NiRuTi₂Sb₂ [I-42d], (110) slab, 8.5 Å thick film / r2SCAN / electron affinity χ: 4.06 eV
ScLuO₂ [R-3m], (11-20) slab, 6.9 Å thick film / LDA / vacuum work function: 2.85 eV
AuHfN [I4/mmm] / MACE-MPA-0 (machine-learned potential) / volume: 16.1 Å3/atom
AuMg₂Ba [R3m], palladium on the gold site, 1/8 substitution / r2SCAN+D3(BJ)-ATM / density of electronic states g(E) within roughly 0.4 eV on either side of the Fermi level: 0.657 states/eV per atom
Al₂Ti₆PN [C2/m] / HSE06 / formation energy: -0.85 eV/atom
Tl₂ThLi₂S₄ [C2/m], bismuth on the sulfur site (next to 1 Li), 1/16 substitution / GAM (remark: doubtful: it includes the strain energy of another functional's geometry) / substitution energy: 3.44 eV
PtRh2CoAl4 [C2/m] / PBEsol / volume: 13.0 Å3/atom
CoTiSr₄O₈ [Cmmm], neutral vacancy on the oxygen sublattice (next to 1 Co), supercell of 28 atoms / r2SCAN (remark: doubtful: the run may have ended in a false, metastable or unconverged electronic or spin state) / calculated largest energy gap near the Fermi level: 0.641 eV / calculated highest occupied to lowest unoccupied eigenvalue gap: 0.350 eV
Ge₃Si₃N₈ [Cc], neutral vacancy on the germanium sublattice (site 1 of 3), supercell of 28 atoms / r2SCAN / mean outward displacement of first-shell atoms from the defect site: 0.252 Å / largest host-atom relaxation distance: 0.937 Å
CuGe₂As₃ [Imm2] / PBEsol / volume: 21.9 Å3/atom
Ni₃Ta₂ [P4/nmm] / PBEsol / lowest zone-center optical phonon frequency (negative if imaginary): 60.72 cm⁻¹
chalcopyrite silver aluminium telluride, mercury on the aluminum site, 1/8 substitution / r2SCAN / substitution energy: 1.67 eV